First-principles data

Q: What does r2SCAN with independent particles and r2SCANh's gap, at 1550 nm give for LaScNb6O12 (space group P-31m, #162) (gap: own, wavelength: 1550, thickness: 500)?
A: The refractive index at 1550 nm (for photon energies below the direct gap) is 2.90 and the refractive-index anisotropy Δn at 1550 nm (when below the direct energy gap) is 0.858.